First-principles data

| formula | symmetry | theory | remark | magnetic moment [Bohr magnetons per atom] |
|---|---|---|---|---|
| CaGe38TcTe8Se32 | P1 | r²SCAN | the magnetic order is undecided | 0.01 |
| bismuth telluride Bi2Te | P-3m1 | r²SCAN+rVV10 | - | 0.00 |
| potassium trifluorostannate(II) (KSnF3) | P212121 | r²SCAN+rVV10 | - | 0.00 |
| zirconium rhodium antimonide ZrRhSb | Pnma | r²SCAN | - | 0.00 |